Crystal & Space group & Case & Method & Calculated lowest direct band-gap energy E$_{dir}$ [eV] \\
\hline
tetragonal Cs$_{2}$AsCl$_{5}$ & I4mm & at the lattice parameters of Fr$_{2}$AsCl$_{5}$ & DFT-HSE06 & 4.357 \\
CuAgB2S4 & I-4 & +1.2% biaxial strain in the (100) plane & DFT-PBEsol & 1.963 \\